First-principles data

| Crystal | Symmetry | Theory | Static εr |
|---|---|---|---|
| Ba3SSe2 | Immm | PBEsol | 14 |